Calculated properties

adsorbate-free Ru (0001) facet, surface Ru atom (bonded to 9 Ru, and to O and C of the adsorbate; level with the adsorbate-free surface's top heavy atom; one of 2 alike) beside the adsorbed product of the step Ru(dmbd)(CO)3 → Ru(dmbd)(CO)2* + CO* (dmbd = 2,3-dimethylbutadiene), coverage = 0.99/nm2 by r2SCAN+rVV10 (remark: the product may have lower forms) -> minimum bond distance r_min(Ru–Ru) 2.57 angstrom, longest Ru–Ru bond length 2.77 angstrom, Ru–O bond length to the adsorbate 2.20 angstrom, Ru–C bond length to the adsorbate 2.39 angstrom